Computed values

α-cristobalite SiO2(101) with 4.9 single silanols per nm², band of the O-H stretch of OH bonded to Si (one mode per cell) at the reacting site before the step O-SiMe3* + SiCl4 → O-SiCl3* + SiMe3Cl (earlier: SiMe3(NMe2) binds at O-H and loses NMe2 as HNMe2), 1.6 nm² cell by rev-vdW-DF2 (remark: such values missed their lab check in r2SCAN+rVV10) => harmonic frequency ω 3653 cm^-1
hydroxylated monoclinic HfO2(-111), with 2.3 terminal OH and 2.3 bridging OH per nm², band of the Hf-O stretch of O bonded to Hf and Si (the higher in wavenumber of 2 such; one mode per cell) at the reacting site after the step O-H* + SiH3(NSi2H6) → O-SiH3* + disilazane, 1.3 nm² cell by rev-vdW-DF2 (remark: such values missed their lab check in r2SCAN+rVV10; the product may have lower forms) => harmonic frequency ω 593 cm^-1
clean Ru(0001), band of the skeletal bend at N bonded to two C, Ru and Ta (mixed with the Ta-N stretch of N bonded to two C, Ru and Ta; rock of CH3 bonded to N; the higher in wavenumber of 2 such; 2 modes per cell) at the reacting site after the step Ta(NMe2)5 → Ta(NMe2)4* + NMe2*, 1.0 nm² cell by PBEsol (remark: such values missed their lab check in r2SCAN+rVV10; another conformer than in r2SCAN+rVV10; the product may have lower forms) => intensity-weighted mean harmonic frequency 520 cm^-1
HfZrO4 (space group Pc), Al_{Hf}–N_{O}, polar orthorhombic phase, Hf and Zr in alternate (001) planes, charge +3, at a 3-fold site of O, C1 symmetry, local vibrational mode: the 2nd highest of 2, an asymmetric O-N-O stretch by PBEsol at r²SCAN's lattice (remark: its lab check passed, but had no case like this) => harmonic frequency ω 961 cm^-1
a-InGaZnO4 surface at a coverage of 6.9 OH/nm², band of the rock of CH2 bonded to C and N (mixed with the rock of CH3 bonded to C; the higher in wavenumber of 2 such; one mode per cell) at the reacting site before the step O-SiH2(NEt2)* + H2O → O-SiH2(OH)* + HNEt2 (earlier: SiH2(NEt2)2 binds at O-H and loses NEt2 as HNEt2), 1.2 nm² cell by r²SCAN+rVV10 (remark: such values missed their lab check in r2SCAN+rVV10; one small patch, and a learned potential made the glass) => harmonic frequency ω 1223 cm^-1
hydroxylated α-Al2O3(0001) (15.3 bridging OH/nm²), loss peak (mostly the rock of CH3 bonded to N) in the infrared difference spectrum (after less before, reacting groups only, field normal to the surface, 20 cm-1 line width) of the step O-H* + O-SiMe2(NMe2)* → (O)2SiMe2* + HNMe2 (earlier: SiMe2(NMe2)2 binds at O-H and loses NMe2 as HNMe2), 1.4 nm² cell by r²SCAN+rVV10 (remark: such values missed their lab check in r2SCAN+rVV10; the product may have lower forms) => harmonic frequency ω 1293 cm^-1
bare Rh(111), band of the C-H stretch of CH3 bonded to N (the lower in wavenumber of 2 such; 2 modes per cell) at the reacting site after the step SiMe3(NMe2) → SiMe3* + NMe2*, 1.0 nm² cell by r²SCAN+rVV10 (remark: such values missed their lab check in r2SCAN+rVV10; the product may have lower forms) => intensity-weighted mean harmonic frequency 2832 cm^-1, band position with Morse anharmonic correction 2670 cm^-1, harmonic frequency with H replaced by D 2055 cm^-1
wurtzite ZnO (space group P63mc), N on O's site next to Na on Zn's site, charge +4, C1 symmetry, local vibrational mode: the highest of 5 found about its light atoms, mainly a stretch of O-N by RPBE at r²SCAN's lattice (remark: its lab check passed, but had no case like this; further local modes may be missing) => harmonic frequency ω 1311 cm^-1
β-Si3N4(0001) with 6.0 NH2 and 6.0 NH per nm², band of the bend of NH bonded to two Si (mixed with the torsion of NH2 bonded to Si; the 3rd highest in wavenumber of 3 such; one mode per cell) at the reacting site before the step N-HfCl3* + NH3 → N-HfCl2(NH2)* + HCl (earlier: HfCl4 binds at N-H and loses Cl as HCl), 1.5 nm² cell by r²SCAN+rVV10 (remark: such values missed their lab check in r2SCAN+rVV10) => harmonic frequency ω 692 cm^-1, harmonic frequency with H replaced by D 492 cm^-1
Si(110) slab with H atoms on the remaining surface sites, band of the scissor of PH2 bonded to Ge (one mode per cell) at the reacting site after the step PH3(g) → PH2* + H* (at two bonded surface atoms (bare Ge and bare Ge)), 1.3 nm² cell by r²SCAN+rVV10 (remark: the product may have lower forms) => harmonic frequency ω 1081 cm^-1, harmonic frequency with H replaced by D 775 cm^-1
diamond-cubic Ge, Ga_{Ge}–O_{i}, at the measured lattice, charge -1, C1 but nearly Cs symmetry, local vibrational mode: the highest of 2, an asymmetric Ge-O-Ge stretch by HSE06 => ω_harm (64-site cell, 1 k-point) 842 cm^-1
zinc-blende InP (space group F-43m), C on P's site next to O on P's site, charge 0, Cs symmetry, local vibrational mode: the 2nd highest of 6 by RPBE at r²SCAN's lattice (remark: the structure may be metastable in r2SCAN) => ω_harm (64-site cell, 1 k-point) 518 cm^-1
hexagonal La2O3 (space group P-3m1), Y on La's site next to interstitial H, charge +1, C1 symmetry, local vibrational mode: the 3rd highest of 3, a bend or wag of H across its bond to O by PBEsol at r²SCAN's lattice => harmonic frequency ω 732 cm^-1
zinc-blende SiC, B_{Si}–C_{Si}, 3C polytype, charge +1, Cs symmetry, local vibrational mode: the highest of 6, mainly a stretch of C-C by RPBE at r²SCAN's lattice (remark: the structure may be metastable in r2SCAN) => harmonic frequency ω 1013 cm^-1
rock-salt MgO, B_{Mg}–V_{Mg}, charge -1, Cs symmetry, local vibrational mode: the 2nd highest of 4 by PBEsol at r²SCAN's lattice (remark: its lab check passed, but had no case like this) => harmonic frequency ω 1032 cm^-1
molybdenite (MoS2) (space group P6_3/mmc), O_{S}–V_{Mo}, 2H polytype, at the measured lattice, charge -2, C1 symmetry, local vibrational mode: the only one found about its light atoms by r2SCAN (remark: the structure may be metastable in r2SCAN) => harmonic frequency ω 613 cm^-1, harmonic frequency ω with the defect oxygen atom labeled as ¹⁸O instead of ¹⁶O 583 cm^-1